Computed values

Ge2Sb4STe7 [#6], atomically thin sheet, 2 layers / MS1 (remark: doubtful) / work function Φ: 5.53 eV
La3Co2Ge4 (lanthanum cobalt germanide) [#12], (010)-oriented surface, 6.2 Å film / GGA-PBEsol / work function Φ: 3.33 eV